double perovskite IrLuBa2O6 by r²SCAN → average spin moment per Ir atom including induced moments 1.98 μ_B
C16H8Cl2N6NiO4 (P-1, no. 2) by r2SCAN+rVV10 → n(N 2p) per atom summed over filled states 3.2, band center ε_2p − E_VBM of occupied N states -5.92 eV, n(H 1s) per atom summed over filled states 0.6, band center ε_1s − E_VBM of occupied H states -7.36 eV, n(Cl 3p) per atom summed over filled states 5.6, band center ε_3p − E_VBM of occupied Cl states -2.09 eV
Pb3NiLa5 (P6_3/mcm, no. 193) by r²SCAN → density of states at the Fermi level 0.78 per eV per atom
C10H9CuN3O6PV (P-1) by r2SCAN+rVV10 → CBM effective mass 18.00 m0
CeNa3F7 (Cm, no. 8) by r²SCAN → hole mass along the a-axis 6.9 m0, hole mass along the b-axis 8.7 m0, hole effective mass perpendicular to the ab plane 24 m0
NpTl2Li2S4 (C2/m, no. 12) by r2SCAN shifted to the HSE06 gap → refractive index in the long-wavelength limit 2.47, electronic contribution to the dielectric constant 6.08, optical constant n at 589 nm 2.65, birefringence in the long-wavelength limit 0.120, birefringence (λ = 589 nm) 0.163, energy at which direct absorption first reaches 1 per micrometre 2.54 eV
VBaRbF6 (P3m1, no. 156) by r2SCAN+U → distance between the nearest vanadium and fluorine atoms 1.94 Å, distance between the nearest barium and fluorine atoms 2.79 Å, distance between the nearest rubidium and fluorine atoms 2.86 Å
K2NaGaO3 (Cmme) by HSE06 → calculated E_gap 4.34 eV